First-principles data

HSE predicts that N1 O3 Tl1 in Pnma, orthorhombic has a calculated bandgap energy of 4.14 eV.

HSE gives B2 O6 Sn1 Zr1 in R-3, rhombohedral a calculated bandgap energy of 4.59 eV.